Computed values

binary-encounter-Bethe (BEB) theory on Hartree-Fock orbitals with an ωB97M-V threshold predicts that gaseous CoCl2(NCMe) (name: (acetonitrile)dichlorocobalt) (remark: not checked against measurements; Hartree-Fock's electronic state may differ from DFT's) has a maximum total ionisation cross section by electron impact of 14.8 Å² and an electron kinetic energy at the ionisation cross-section peak (E_peak) of 78 eV.
binary-encounter-Bethe (BEB) theory on Hartree-Fock orbitals with an ωB97M-V threshold gives gaseous SiMe3(nBu) (name: butyltrimethylsilane) (remark: not checked against measurements) a maximum total ionisation cross section by electron impact of 22.6 Å² and an electron kinetic energy at the ionisation cross-section peak (E_peak) of 72 eV.
RPA+rSE@PBEsol//r2SCAN+rVV10 gives H2O on aminated monoclinic HfO2(001) bearing 3.8 nm⁻² bridging NH2 and 3.8 nm⁻² bridging OH (molecularly adsorbed at 0.95 per nm²) (remark: not checked against measurements; the surface is metastable, as it has a lower form; at best metastable, as a reacted form is lower in r2SCAN+rVV10) an adsorbate binding energy Eb (more negative = stronger binding) of -0.88 eV.
DFT-r2SCAN gives Al–Ti vacancy pair in Al3Ti (titanium trialuminide) (I4/mmm, tetragonal) (D0₂₂ phase) (remark: not checked against measurements; a lower path may exist; uses lower magnetic states in which it wasn't relaxed) a migration volume along c of 1.4 Å³, a Vineyard attempt frequency along c of 110 THz and an absolute value of the imaginary vibrational frequency at the transition state for the jump along the c axis of 3.0 THz.
PBE0-D3(BJ)//ωB97X-D3(BJ) predicts that the gas-phase electron-impact dissociative ionization GeBrI2 + e⁻ → I⁺ + GeBrI + 2e⁻ (remark: not checked against measurements) has a reaction threshold energy from thermochemistry at 0 K of 11.50 eV.
r2SCAN+rVV10 predicts that the reaction HfCp2Me2 → Hf(C5H5)2Me* + Me* (HfCp2Me2 = bis(cyclopentadienyl)dimethylhafnium) on bare TiN(100) surface (lateral cell area: 1.16 nm²) has a dTS(Hf–C) of the bond cleaved in the reaction of 2.65 angstrom and a lower limit on the imaginary-mode wavenumber at the TS of 136 1/cm.
r2SCAN on a learned potential's geometries gives one hydrogen atom introduced into the amorphous WN structure (ensemble average over cells) (remark: a learned potential made the glass; too high, as those sites weren't relaxed in DFT) a median energy of its other sites above the most stable of 1.39 eV.
DFT-r2SCAN predicts that Mn at the Σ9 (221)[1-10] symmetric tilt boundary in face-centred cubic Ir (substitutional solute on the Ir site, 2.25 atoms nm⁻²) has a nearest-neighbor Mn-Ir distance (shortest) of 2.65 angstrom, a Bader charge of the Mn solute of 1.05 e, an additional expansion perpendicular to the boundary plane vs. the clean boundary of -0.02 angstrom and a m_Mn, magnetic moment of the Mn solute of 3.53 μB.